We ran PBEsol on MgCd3Hg4Se8 (C2) and found that its formation energy per atom is -0.41 eV per atom.

We ran r²SCAN on Sc4RhPt2Zn (R-3m) and found that its formation energy per atom is -1.06 eV per atom.

We ran LDA on an aluminum substitutional on antimony (AlSb) in SnSb2Te4 (R-3m) (1 in 8) and found that its calculated widest DOS gap near the Fermi level EF is 0.392 eV and its calculated energy separation between the highest filled and lowest empty states is 0.392 eV.

When the Na2TiO3 (001) surface (C2/c) (5.0 Å film) is calculated with PBEsol, the specific surface energy is 0.78 J m-2.

When a free-standing 2D crystal of InSiS3 is calculated with PBEsol+D3(BJ), the E_vac − E_VBM is 6.33 eV.

When RbBaRhF6 (F-43m) is calculated with PBEsol+DMFT, the long-time d-shell moment in the paramagnet (maximum over sites) is 0.010 μ_B and the max. d-shell μ_inst is 0.806 μ_B.

When SrCaTe4 (P4/nbm) is calculated with TPSS, the calculated Eg is 0.27 eV.

When a phosphorus substitutional on antimony (PSb) in Fr3K2AgSb2 (R-3m) (1 in 8) is calculated with PBEsol, the substitution energy E_sub is 0.69 eV.